crystal  method  remark  result
F-43m CdTe(100) on P-3m1 La2O3(0001)  r²SCAN+rVV10  -  W_sep 0.497 J m⁻²; shortest distance across the interface 2.24 Å; interface dipole Δ 0.841 eV
F-43m BeS(110) on I4/mmm XeF2(110)  r²SCAN+rVV10  -  W_sep 0.189 J m⁻²; shortest distance across the interface 3.34 Å; interface dipole Δ 0.150 eV
film of Al(111) on NbSe₂(0001)  r²SCAN+rVV10  -  W_sep 0.985 J m⁻²; shortest distance across the interface 2.54 Å; work function difference (film minus the substrate) -1.59 eV
film of AlGaN₂(010) [wurtzite (10-10)] on MgWO₄(010)  r²SCAN+rVV10  -  W_sep 1.57 J m⁻²; shortest distance across the interface 2.02 Å; interface dipole Δ 1.13 eV
film of Hf₅Te₄(100) on polar orthorhombic ZrO₂(100)  r²SCAN+rVV10  this method failed a lab check: work of separation  W_sep 1.10 J m⁻²
film of SrHCl(101) on Ge(100), coincidence cell 2  r²SCAN+rVV10  -  W_sep 0.703 J m⁻²; shortest distance across the interface 1.64 Å; interface dipole Δ -1.21 eV
film of WC(10-10) on Pd(111)  r²SCAN+rVV10  -  W_sep 4.60 J m⁻²; shortest distance across the interface 1.97 Å; work function difference (film minus the substrate) 0.307 eV
film of TiSi₂(111) [Fddd] on YAg(110)  r²SCAN+rVV10  -  W_sep 2.51 J m⁻²; shortest distance across the interface 2.50 Å; work function difference (film minus the substrate) 1.19 eV
P-3m1 PtSe2(0001) on P63/mmc Ru(0001)  r²SCAN+rVV10  -  W_sep 1.88 J m⁻²; shortest distance across the interface 2.44 Å; work function difference (film minus the substrate) -0.213 eV
film of Ba₃P₁₄(010) on CaO(100)  r²SCAN+rVV10  -  W_sep 0.267 J m⁻²; shortest distance across the interface 2.89 Å; interface dipole Δ 0.313 eV
film of trigonal Si₃N₄(10-10) on monoclinic Ga₂O₃(100)  r²SCAN+rVV10  -  W_sep 1.73 J m⁻²; shortest distance across the interface 1.60 Å; interface dipole Δ 0.481 eV
film of Bi₂Al₄O₉(001) on ZrOS(100), coincidence cell 3  r²SCAN+rVV10  -  W_sep 1.73 J m⁻²; shortest distance across the interface 1.85 Å; interface dipole Δ 0.438 eV
P41212 TeO2(101) on Pm-3m BaSnO3(100)  r²SCAN+rVV10  -  W_sep 1.26 J m⁻²; shortest distance across the interface 2.05 Å; interface dipole Δ 0.202 eV
film of Ta(110) on hexagonal GaN(11-20), coincidence cell 2  r²SCAN+rVV10  this method failed a lab check: work of separation  W_sep 3.14 J m⁻²
film of Ta₃B₂(100) on SiB₃(010), coincidence cell 2  r²SCAN+rVV10  this method failed a lab check: work of separation  W_sep 4.53 J m⁻²
Pnma Nb2C(100) on Pnma Ni2Si(001)  r²SCAN+rVV10  -  W_sep 4.56 J m⁻²; shortest distance across the interface 1.97 Å; work function difference (film minus the substrate) -1.26 eV
film of Zr₃AlN(001) on Ti₄O₅(101)  r²SCAN+rVV10  -  W_sep 2.90 J m⁻²; shortest distance across the interface 2.08 Å; work function difference (film minus the substrate) 0.466 eV
Im-3m Na(111) on Pm-3m YPt3(111)  r²SCAN+rVV10  -  W_sep 1.77 J m⁻²; shortest distance across the interface 2.86 Å; work function difference (film minus the substrate) -1.77 eV
P63mc BeO(10-10) on Pnma BaCu2Se2(100)  r²SCAN+rVV10  -  W_sep 0.757 J m⁻²; shortest distance across the interface 2.28 Å; interface dipole Δ 1.11 eV
I4/mmm La2O2Te(103) on Pnnm CaBr2(100)  r²SCAN+rVV10  -  W_sep 0.343 J m⁻²; shortest distance across the interface 3.11 Å; interface dipole Δ -1.41 eV
film of Ti₂AlN(0001) on TiSi₂(111) [Fddd]  r²SCAN+rVV10  -  W_sep 4.01 J m⁻²; shortest distance across the interface 2.36 Å; work function difference (film minus the substrate) 0.298 eV
film of Cu₂MgSiSe₄(110) on ZnO(10-10)  r²SCAN+rVV10  -  W_sep 0.733 J m⁻²; shortest distance across the interface 1.86 Å; interface dipole Δ 0.0414 eV
film of Ta₂AlC(0001) on InSb(111)A  r²SCAN+rVV10  this method failed a lab check: work of separation  W_sep 3.05 J m⁻²
film of VN(100) on CdO(100)  r²SCAN+rVV10  this method failed a lab check: work of separation  W_sep 1.32 J m⁻²